Simulation summary

Calculations on a (100) slab of Zr₂Ti₂BiSb (space group No. 107) (thickness t = 6.0 Å) with r2SCAN yield a density of states within about 0.2 eV of the Fermi level of 1.347 states/eV per atom. Calculations on VRh2Ga (space group I4/mmm) with r2SCAN yield a density of states within about 0.2 eV of the Fermi level of 0.615 states/eV per atom, a mean Fermi velocity of 3.441 10⁵ m/s, a spin polarisation near the Fermi level of 45.93 % and a largest spin moment on one atom of 0.876 μB. Calculations on a (100) slab of MoRh₂Cu (space group No. 139) (thickness t = 3.8 Å) with BEEF-vdW yield a density of states within about 0.2 eV of the Fermi level of 1.470 states/eV per atom. With MVS, we obtain for a (110) slab of ScHfIrPd (space group No. 216) (thickness t = 9.2 Å) (remark: doubtful) a density of states within about 0.2 eV of the Fermi level of 0.553 states/eV per atom. With PBEsol, we obtain for the (100) surface of Fr2WOCl5 (space group I4mm) (10.7 Å film) a density of states within about 0.2 eV of the Fermi level of 0.519 states/eV per atom. Calculations on a (0001) slab of Mg₃Hf₃Zr (space group No. 176) (thickness t = 4.9 Å) with PBEsol yield a density of states within about 0.2 eV of the Fermi level of 1.093 states/eV per atom. With r²SCAN+rVV10, we obtain for a (100) slab of CaMg₂Cu₄ (space group No. 139) (thickness t = 9.9 Å) (remark: doubtful) a density of states within about 0.2 eV of the Fermi level of 0.428 states/eV per atom. With PBEsol, we obtain for the (101) surface of NiCu4 (space group I4/mmm) (9.9 Å film) a density of states within about 0.2 eV of the Fermi level of 0.617 states/eV per atom. With HSE06, we obtain for a (100) slab of Ti₃TaW₄ (space group No. 35) (thickness t = 4.7 Å) a density of states within about 0.2 eV of the Fermi level of 0.599 states/eV per atom. With PBEsol, we obtain for a (010) thin film of La₅RuSn₂ (slab thickness of about 12 Å, surface indexed in the ordered cell) a density of states within about 0.2 eV of the Fermi level of 0.981 states/eV per atom. With HSE06, we obtain for the (001) surface of NbAu2 (space group I4/mmm) (6.0 Å film) (remark: doubtful) a density of states within about 0.2 eV of the Fermi level of 1.089 states/eV per atom. With HSE12, we obtain for a (010) slab of La₃Ni₄Si₂ (space group No. 12) (thickness t = 6.0 Å) a density of states within about 0.2 eV of the Fermi level of 0.485 states/eV per atom. Calculations on the (110) surface of Ti4TaRu5 (space group P4/mmm) (6.5 Å film) with AM05 (remark: doubtful) yield a density of states within about 0.2 eV of the Fermi level of 0.766 states/eV per atom. Calculations on the (110) surface of MnAuAg (space group I4mm) (4.7 Å film) with PBEsol yield a density of states within about 0.2 eV of the Fermi level of 0.570 states/eV per atom, a spin polarisation near the Fermi level of -37.46 % and a largest spin moment on one atom of 4.090 μB. Calculations on a (112̄0) thin film of NiSnBi (roughly 8 angstroms thick, using the ordered phase's crystallographic axes, outermost tin atoms replaced by indium) with PBEsol yield a density of states within about 0.2 eV of the Fermi level of 0.685 states/eV per atom. Calculations on a (101̄0) slab of ZrTiSn (space group No. 189) (thickness t = 12.9 Å) with LDA yield a density of states within about 0.2 eV of the Fermi level of 1.079 states/eV per atom. With PBEsol, we obtain for a (100) slab of LuVO₃ perovskite (thickness t = 5.5 Å) a density of states within about 0.2 eV of the Fermi level of 0.571 states/eV per atom and a spin polarisation near the Fermi level of 99.79 %. Calculations on a (101̄0) slab of Sn₂GeSi (space group No. 164) (11.0 Å film with H-terminated surfaces) with r2SCAN yield a density of states within about 0.2 eV of the Fermi level of 0.039 states/eV per atom and a surface energy relative to the bulk and H2 molecules of 0.074 J/m². With PBEsol, we obtain for Ta2Mn (space group I4/mmm) a density of states within about 0.2 eV of the Fermi level of 0.393 states/eV per atom, a mean Fermi velocity of 6.192 10⁵ m/s, a shear modulus (Hill average) of 100.7 GPa, a Young's modulus (Hill average) of 265.2 GPa, an elastic constant C11 of 421.8 GPa and an elastic constant C12 of 136.9 GPa. Calculations on a (101) slab of Mg₂Y₃Sc (space group No. 123) (thickness t = 13.9 Å) with v2-sregTM yield a density of states within about 0.2 eV of the Fermi level of 1.545 states/eV per atom. Calculations on Ta₃Ni₂ (space group No. 139) with LDA yield a density of states within about 0.2 eV of the Fermi level of 0.764 states/eV per atom. With HSEsol, we obtain for a (101̄0) slab of Sc₃GaO (space group No. 194) (thickness t = 5.3 Å) (remark: doubtful) a density of states within about 0.2 eV of the Fermi level of 0.371 states/eV per atom. Calculations on Mg₂Ru₂Sn (space group No. 127) with SG4 yield a density of states within about 0.2 eV of the Fermi level of 0.914 states/eV per atom. With LDA, we obtain for CeIr₂Sn₂ (space group No. 129) a density of states within about 0.2 eV of the Fermi level of 1.915 states/eV per atom, a spin polarisation near the Fermi level of 63.32 % and a largest spin moment on one atom of 0.581 μB. Calculations on a (101̄0) slab of CaPd₂Sn (space group No. 194) (thickness t = 3.9 Å) with vdW-DF-C09 (remark: doubtful) yield a density of states within about 0.2 eV of the Fermi level of 0.632 states/eV per atom. Calculations on a (111) slab of Pd₆Zn₂B (space group No. 225) (thickness t = 13.7 Å) with r²SCAN+D3(BJ)-ATM yield a density of states within about 0.2 eV of the Fermi level of 0.221 states/eV per atom. With PBEsol, we obtain for Pt2CuGa (space group I4/mmm) a density of states within about 0.2 eV of the Fermi level of 0.255 states/eV per atom, a mean Fermi velocity of 9.510 10⁵ m/s, a shear modulus (Hill average) of 70.69 GPa, a Young's modulus (Hill average) of 191.7 GPa, an elastic constant C11 of 293.8 GPa and an elastic constant C12 of 189.5 GPa. Calculations on a (110) slab of Y₅GaAl₄ (space group No. 123) (thickness t = 7.5 Å) with r²SCAN+SOC yield a density of states within about 0.2 eV of the Fermi level of 0.918 states/eV per atom. With LDA, we obtain for the (10-10) surface of Sc2SiSe (space group R-3m) (10.9 Å film) a density of states within about 0.2 eV of the Fermi level of 0.495 states/eV per atom. Calculations on Ti₂WAl (space group No. 123) with r2SCAN yield a density of states within about 0.2 eV of the Fermi level of 0.547 states/eV per atom and a mean Fermi velocity of 4.177 10⁵ m/s. With r2SCAN, we obtain for the (010) surface of Ti3VC2N2 (space group C2/m) (4.5 Å film) (remark: doubtful: the average over energy may be far from the value at the Fermi level itself, and can even change the other way) a density of states within about 0.2 eV of the Fermi level of 0.410 states/eV per atom. With r2SCAN, we obtain for Mo₂GaC (space group No. 160) a density of states within about 0.2 eV of the Fermi level of 0.482 states/eV per atom and a mean Fermi velocity of 4.825 10⁵ m/s.